Calculated properties

1. the aqueous cleavage of the Si-H bond of Si(SiH3)2F-H (a cluster model of silicon) by water (helped by NH3), 3 further explicit waters, etchant at 1 mol/L, associative path: ωB97M-V/SMD//B3LYP-D4 (remark: this method missed its lab check) electronic energy of the reactant complex relative to the separated reactants -39.7 kJ/mol, electronic energy of the first transition state relative to the separated reactants (Si-O forms and H transfer) -29.6 kJ/mol, electronic energy of the intermediate relative to the separated reactants (adduct) -53.5 kJ/mol, electronic energy of the second transition state relative to the separated reactants (Si-H breaks and H transfer) 0.4 kJ/mol, electronic energy of the product complex relative to the separated reactants -97.0 kJ/mol
2. HF-induced cleavage of the Si-C bond of Si(OH)3-CF3 in water (cluster model of an as-deposited or plasma-treated low-k film), microsolvated by 3 extra waters, 1 mol/L etchant, associative route: ωB97M-V/SMD//B3LYP-D4 (remark: this method missed its lab check) electronic energy of the reactant complex relative to the separated reactants -43.1 kJ/mol, electronic energy of the first transition state relative to the separated reactants (Si-F forms and 2 H transfers) -25.2 kJ/mol, electronic energy of the intermediate relative to the separated reactants (adduct) -70.2 kJ/mol, electronic energy of the second transition state relative to the separated reactants (Si-C breaks and 3 H transfers) 16.9 kJ/mol, electronic energy of the product complex relative to the separated reactants -182.6 kJ/mol
3. oxidation by H2O2(aq) combined with F⁻ of the silicon-germanium bond in the SiH2(OH)-GeH3 cluster used to model SiGe, 1 mol dm⁻³ preassociated etchant, 3 further water molecules treated explicitly, oxidation in more than one elementary step: ωB97M-V/SMD//B3LYP-D4 (remark: this method missed its lab check) electronic energy of the reactant complex relative to the separated reactants -45.5 kJ/mol, electronic energy of the first transition state relative to the separated reactants (Si-O forms and H transfer) 2.2 kJ/mol, electronic energy of the first intermediate relative to the separated reactants (adduct) -4.5 kJ/mol, electronic energy of the second transition state relative to the separated reactants (2 H transfers) 14.4 kJ/mol, electronic energy of the second intermediate relative to the separated reactants (adduct) -9.4 kJ/mol, electronic energy of the third transition state relative to the separated reactants (Ge-O forms, Si-Ge breaks, O-O breaks and H transfer) 23.7 kJ/mol
4. Si–N bond scission in aqueous Si(OH)3-N(CH3)SiH3, a molecular model of SiCN, by H2O with the aid of H3PO4, microsolvated by 3 extra waters, 1 mol/L etchant, associative route: ωB97M-V/SMD//B3LYP-D4 (remark: this method missed its lab check) electronic energy of the reactant complex relative to the separated reactants -55.0 kJ/mol, electronic energy of the first transition state relative to the separated reactants (Si-O forms) -44.8 kJ/mol, electronic energy of the first intermediate relative to the separated reactants (adduct) -65.2 kJ/mol, electronic energy of the second transition state relative to the separated reactants (H transfer) -63.0 kJ/mol, electronic energy of the second intermediate relative to the separated reactants (adduct) -64.1 kJ/mol, electronic energy of the third transition state relative to the separated reactants (Si-N breaks) -57.8 kJ/mol
5. the aqueous cleavage of the Si-O bond of SiF3-OSi(OH)3 (a cluster model of SiO2) by OH⁻, 2 further explicit waters, etchant at 1 mol/L, associative path: ωB97M-V/SMD//B3LYP-D4 (remark: this method missed its lab check) electronic energy of the reactant complex relative to the separated reactants -102.8 kJ/mol, electronic energy of the first transition state relative to the separated reactants (Si-O forms and H transfer) -100.0 kJ/mol, electronic energy of the first intermediate relative to the separated reactants (adduct) -178.7 kJ/mol, electronic energy of the second transition state relative to the separated reactants (Si-O forms) -143.6 kJ/mol, electronic energy of the second intermediate relative to the separated reactants (adduct) -148.9 kJ/mol, electronic energy of the third transition state relative to the separated reactants (Si-O breaks and 2 H transfers) -104.5 kJ/mol
6. wet-etch step in which aqueous HF2⁻ breaks the Si-N bond of the SiCN cluster model SiF3-NHSi(CH3)3, microsolvated by 3 extra waters, 1 mol/L etchant, associative route: ωB97M-V/SMD//B3LYP-D4 (remark: this method missed its lab check) electronic energy of the reactant complex relative to the separated reactants -29.3 kJ/mol, electronic energy of the first transition state relative to the separated reactants (Si-F forms and H transfer) -34.9 kJ/mol, electronic energy of the first intermediate relative to the separated reactants (adduct) -82.5 kJ/mol, electronic energy of the second transition state relative to the separated reactants (2 H transfers) -55.6 kJ/mol, electronic energy of the second intermediate relative to the separated reactants (adduct) -87.4 kJ/mol, electronic energy of the third transition state relative to the separated reactants (Si-O forms) -85.9 kJ/mol
7. Si–Si bond breaking by HF attack on SiF3-SiH2OH in water (cluster model for Si), microsolvated by 3 extra waters, 1 mol/L etchant, associative route: ωB97M-V/SMD//B3LYP-D4 (remark: this method missed its lab check) electronic energy of the reactant complex relative to the separated reactants -29.8 kJ/mol, electronic energy of the first transition state relative to the separated reactants (Si-F forms, Si-O forms and H transfer) -3.8 kJ/mol, electronic energy of the intermediate relative to the separated reactants (adduct) -41.7 kJ/mol, electronic energy of the second transition state relative to the separated reactants (Si-Si breaks and 3 H transfers) 15.4 kJ/mol, electronic energy of the product complex relative to the separated reactants -180.7 kJ/mol
8. aqueous-phase H2O + SiH3-SiH3 step cleaving the Si-Si bond (cluster representation of silicon), model with 6 extra explicit waters, reacting associatively in pure water: ωB97M-V/SMD//B3LYP-D4 (remark: this method missed its lab check) electronic energy of the reactant complex relative to the separated reactants -14.9 kJ/mol, electronic energy of the first transition state relative to the separated reactants (Si-O forms and 2 H transfers) 67.4 kJ/mol, electronic energy of the first intermediate relative to the separated reactants (adduct) 59.9 kJ/mol, electronic energy of the second transition state relative to the separated reactants (Si-Si breaks) 72.7 kJ/mol, electronic energy of the second intermediate relative to the separated reactants (with the bond broken and a new group on the center) 66.1 kJ/mol, electronic energy of the third transition state relative to the separated reactants (H transfer) 69.7 kJ/mol
9. aqueous cleavage of the Si-O bond of Si(C(CH3)3)(OH)2-OSiH3 (a cluster model of a low-k film or a silane's monolayer) by water (helped by H3PO4), microsolvated by 3 extra waters, 1 mol/L etchant, associative route: ωB97M-V/SMD//B3LYP-D4 (remark: this method missed its lab check) electronic energy of the reactant complex relative to the separated reactants -45.4 kJ/mol, electronic energy of the first transition state relative to the separated reactants (Si-O forms and 2 H transfers) 35.9 kJ/mol, electronic energy of the intermediate relative to the separated reactants (adduct) 36.2 kJ/mol, electronic energy of the product complex relative to the separated reactants -31.5 kJ/mol
10. cleavage of the Si–N bond of the silicon nitride cluster model Si(OH)3-NHSiH3 by H3PO4 in aqueous solution, no further explicit solvent waters, etchant at 1 M, associative pathway: ωB97M-V/SMD//B3LYP-D4 (remark: this method missed its lab check) electronic energy of the reactant complex relative to the separated reactants -42.2 kJ/mol, electronic energy of the first transition state relative to the separated reactants (Si-O forms) -29.6 kJ/mol, electronic energy of the intermediate relative to the separated reactants (adduct) -75.2 kJ/mol, electronic energy of the second transition state relative to the separated reactants (Si-N breaks) -45.0 kJ/mol, electronic energy of the product complex relative to the separated reactants -103.7 kJ/mol
11. Ge–O bond cleavage in Ge(OGeH3)(OH)2-OGeH3 (a cluster model of GeO2) by HF together with H3O⁺ in aqueous solution, with 3 extra water molecules treated explicitly, 1 mol L⁻¹ preassembled etchant, via an associative pathway: ωB97M-V/SMD//B3LYP-D4 (remark: this method missed its lab check) electronic energy of the reactant complex relative to the separated reactants -61.5 kJ/mol, electronic energy of the first transition state relative to the separated reactants (Ge-F forms and H transfer) -40.6 kJ/mol, electronic energy of the first intermediate relative to the separated reactants (adduct) -81.1 kJ/mol, electronic energy of the second intermediate relative to the separated reactants (adduct) -83.7 kJ/mol, electronic energy of the second transition state relative to the separated reactants (Ge-O breaks) -61.9 kJ/mol, electronic energy of the product complex relative to the separated reactants -62.1 kJ/mol
12. the aqueous cleavage of the Si-Si bond of Si(SiH3)F2-SiH3 (a cluster model of silicon) by water, 4 further explicit waters, in pure water, associative path: ωB97M-V/SMD//B3LYP-D4 (remark: this method missed its lab check) electronic energy of the reactant complex relative to the separated reactants -33.1 kJ/mol, electronic energy of the first transition state relative to the separated reactants (Si-O forms and H transfer) -9.4 kJ/mol, electronic energy of the intermediate relative to the separated reactants (adduct) -38.6 kJ/mol, electronic energy of the second transition state relative to the separated reactants (Si-Si breaks and H transfer) 18.2 kJ/mol, electronic energy of the product complex relative to the separated reactants -145.7 kJ/mol
13. the aqueous oxidation of the Si-Si bond of SiH2(OH)-SiH3 (a cluster model of silicon) by H2O2 with F⁻, 3 further explicit waters, etchant at 1 mol/L, its parts already together, multistep oxidation: ωB97M-V/SMD//B3LYP-D4 (remark: this method missed its lab check) electronic energy of the reactant complex relative to the separated reactants -38.6 kJ/mol, electronic energy of the first intermediate relative to the separated reactants (adduct) -3.7 kJ/mol, electronic energy of the second transition state relative to the separated reactants (2 H transfers) 13.6 kJ/mol, electronic energy of the second intermediate relative to the separated reactants (adduct) -9.0 kJ/mol, electronic energy of the third transition state relative to the separated reactants (Si-O forms, Si-Si breaks, O-O breaks and H transfer) 28.8 kJ/mol, electronic energy of the product complex relative to the separated reactants -580.9 kJ/mol
14. F⁻-induced rupture of the Si–Si bond in the model silicon cluster Si(SiH3)2F-SiH3 in water with NH4⁺ present, with 3 extra water molecules treated explicitly, 1 mol L⁻¹ preassembled etchant, via an associative pathway: ωB97M-V/SMD//B3LYP-D4 (remark: this method missed its lab check) electronic energy of the reactant complex relative to the separated reactants -59.4 kJ/mol, electronic energy of the first transition state relative to the separated reactants (Si-F forms) -17.4 kJ/mol, electronic energy of the first intermediate relative to the separated reactants (adduct) -58.4 kJ/mol, electronic energy of the second intermediate relative to the separated reactants (with the bond broken and a new group on the center) 6.8 kJ/mol, electronic energy of the third transition state relative to the separated reactants (Si-O forms and H transfer) 29.6 kJ/mol, electronic energy of the product complex relative to the separated reactants -145.5 kJ/mol
15. H3O⁺-mediated Si–O bond hydrolysis in Si(OH)F2–OSiH3 (SiO2 cluster model) in aqueous solution, no further explicit solvent waters, etchant at 1 M, associative pathway: ωB97M-V/SMD//B3LYP-D4 (remark: this method missed its lab check; with so few waters the separated reactants lie too high, so the etchant seems too reactive) electronic energy of the reactant complex relative to the separated reactants -28.4 kJ/mol, electronic energy of the first transition state relative to the separated reactants (Si-O forms and H transfer) 51.3 kJ/mol, electronic energy of the intermediate relative to the separated reactants (adduct) 13.1 kJ/mol, electronic energy of the second transition state relative to the separated reactants (Si-O breaks and H transfer) 51.8 kJ/mol, electronic energy of the product complex relative to the separated reactants 13.1 kJ/mol
16. the aqueous cleavage of the Si-N bond of Si(NHSiH3)2(NH2)-NH2 (a cluster model of silicon nitride) by HF with HCl, 3 further explicit waters, etchant at 1 mol/L, its parts already together, associative path: ωB97M-V/SMD//B3LYP-D4 (remark: this method missed its lab check) electronic energy of the reactant complex relative to the separated reactants -107.0 kJ/mol, electronic energy of the first transition state relative to the separated reactants (Si-F forms) -99.5 kJ/mol, electronic energy of the intermediate relative to the separated reactants (adduct) -198.3 kJ/mol, electronic energy of the second transition state relative to the separated reactants (Si-N breaks) -138.4 kJ/mol, electronic energy of the product complex relative to the separated reactants -243.0 kJ/mol
17. the aqueous cleavage of the Si-N bond of SiCl(OH)2-NHSiH3 (a cluster model of nitride with leftover Cl) by H2F3⁻, 3 further explicit waters, etchant at 1 mol/L, associative path: ωB97M-V/SMD//B3LYP-D4 (remark: this method missed its lab check) electronic energy of the reactant complex relative to the separated reactants -58.9 kJ/mol, electronic energy of the first transition state relative to the separated reactants (Si-F forms and H transfer) -36.6 kJ/mol, electronic energy of the first intermediate relative to the separated reactants (adduct) -81.4 kJ/mol, electronic energy of the second transition state relative to the separated reactants (H transfer) -63.3 kJ/mol, electronic energy of the second intermediate relative to the separated reactants (adduct) -97.7 kJ/mol, electronic energy of the third transition state relative to the separated reactants (Si-N breaks) -79.2 kJ/mol
18. aqueous cleavage of the Si-C bond of Si(OH)F2-CH2SiH3 (a cluster model of SiC or SiCO) by HF with H3O⁺, with 3 extra water molecules treated explicitly, 1 mol L⁻¹ preassembled etchant, via an associative pathway: ωB97M-V/SMD//B3LYP-D4 (remark: this method missed its lab check) electronic energy of the reactant complex relative to the separated reactants -34.3 kJ/mol, electronic energy of the first transition state relative to the separated reactants (Si-F forms and H transfer) -19.4 kJ/mol, electronic energy of the intermediate relative to the separated reactants (adduct) -38.2 kJ/mol, electronic energy of the second transition state relative to the separated reactants (Si-O forms, Si-C breaks and H transfer) 77.2 kJ/mol, electronic energy of the product complex relative to the separated reactants -113.2 kJ/mol
19. the aqueous cleavage of the Si-O bond of SiF3-OSn(OH)3 (a cluster model of a silicate of Sn) by water, 3 further explicit waters, in pure water, associative path: ωB97M-V/SMD//B3LYP-D4 (remark: this method missed its lab check; includes the metal's uptake of water; the metal may hold too few waters; forms with a further bridge, which can be much lower, were left out) electronic energy of the reactant complex relative to the separated reactants -112.1 kJ/mol, electronic energy of the first transition state relative to the separated reactants (Si-O forms) -95.6 kJ/mol, electronic energy of the first intermediate relative to the separated reactants (adduct) -102.3 kJ/mol, electronic energy of the second transition state relative to the separated reactants (H transfer) -95.9 kJ/mol, electronic energy of the second intermediate relative to the separated reactants (adduct) -118.5 kJ/mol, electronic energy of the third transition state relative to the separated reactants (2 H transfers) -78.7 kJ/mol
20. the aqueous cleavage of the Si-Sb bond of SiF3-SbH2 (a cluster model of antimony-doped silicon) by water, 3 further explicit waters, in pure water, associative path: ωB97M-V/SMD//B3LYP-D4 (remark: this method missed its lab check) electronic energy of the reactant complex relative to the separated reactants -18.7 kJ/mol, electronic energy of the first transition state relative to the separated reactants (Si-O forms and H transfer) 11.8 kJ/mol, electronic energy of the first intermediate relative to the separated reactants (adduct) -37.5 kJ/mol, electronic energy of the second transition state relative to the separated reactants (Si-Sb breaks) 16.4 kJ/mol, electronic energy of the second intermediate relative to the separated reactants (with the bond broken and a new group on the center) 7.7 kJ/mol, electronic energy of the third transition state relative to the separated reactants (3 H transfers) 20.6 kJ/mol
21. the aqueous cleavage of the Si-O bond of SiF-O at a corner of the cube Si8O12, whose other corners bear H (a cluster model of SiO2) by HF2⁻, 3 further explicit waters, etchant at 1 mol/L, associative path: ωB97M-V/SMD//B3LYP-D4 (remark: this method missed its lab check) electronic energy of the reactant complex relative to the separated reactants -30.5 kJ/mol, electronic energy of the first transition state relative to the separated reactants (Si-F forms) -20.7 kJ/mol, electronic energy of the first intermediate relative to the separated reactants (adduct) -42.5 kJ/mol, electronic energy of the second transition state relative to the separated reactants (Si-F forms and H transfer) -32.2 kJ/mol, electronic energy of the second intermediate relative to the separated reactants (adduct) -53.9 kJ/mol, electronic energy of the third transition state relative to the separated reactants (H transfer) -47.6 kJ/mol
22. bond-cleaving attack of F⁻ in water on the Hf–N bond of Hf(OH)3-NH2 (a model cluster for an oxidized Hf nitride surface), 3 additional explicit water molecules, 1 M etchant, pathway in which the metal first binds the incoming group: ωB97M-V/SMD//B3LYP-D4 (remark: this method missed its lab check; includes the metal's uptake of water; the metal may hold too few waters) electronic energy of the reactant complex relative to the separated reactants -186.3 kJ/mol, electronic energy of the first transition state relative to the separated reactants (Hf-F forms) -164.6 kJ/mol, electronic energy of the intermediate relative to the separated reactants (with the bond whole and a new group other than water on the metal) -216.2 kJ/mol, electronic energy of the second transition state relative to the separated reactants (Hf-N breaks) -175.5 kJ/mol, electronic energy of the product complex relative to the separated reactants -203.7 kJ/mol
23. H3O⁺-assisted Si–O bond cleavage by H3PO4 in the low-k organosilicate cluster model Si(CH3)(OH)2-OSi(OH)3 in aqueous solution, with 3 extra water molecules treated explicitly, 1 mol L⁻¹ preassembled etchant, via an associative pathway: ωB97M-V/SMD//B3LYP-D4 (remark: this method missed its lab check) electronic energy of the reactant complex relative to the separated reactants -66.6 kJ/mol, electronic energy of the first transition state relative to the separated reactants (Si-O forms and H transfer) -22.2 kJ/mol, electronic energy of the first intermediate relative to the separated reactants (adduct) -37.1 kJ/mol, electronic energy of the second transition state relative to the separated reactants (H transfer) -0.7 kJ/mol, electronic energy of the second intermediate relative to the separated reactants (adduct) -3.4 kJ/mol, electronic energy of the third transition state relative to the separated reactants (Si-O breaks) 1.1 kJ/mol
24. aqueous-phase HF attack that cleaves the Hf–O bond of the Hf-silicate model cluster Hf(OSiH3)2(OH)-OSiH3, 3 additional explicit water molecules, 1 M etchant, pathway in which the metal first binds the incoming group: ωB97M-V/SMD//B3LYP-D4 (remark: this method missed its lab check; includes the metal's uptake of water; the metal may hold too few waters; forms with a further bridge, which can be much lower, were left out) electronic energy of the reactant complex relative to the separated reactants -133.9 kJ/mol, electronic energy of the first transition state relative to the separated reactants (Hf-F forms) -99.3 kJ/mol, electronic energy of the first intermediate relative to the separated reactants (with the bond whole and a new group other than water on the metal) -163.6 kJ/mol, electronic energy of the second transition state relative to the separated reactants (3 H transfers) -115.0 kJ/mol, electronic energy of the second intermediate relative to the separated reactants (with the bond whole and a new group other than water on the metal) -134.6 kJ/mol, electronic energy of the third transition state relative to the separated reactants (Hf-O breaks) -107.3 kJ/mol